DFT results

When Mo3N2Ti (Imm2, orthorhombic) is calculated with PBEsol, the V/N is 11.7 A^3/atom.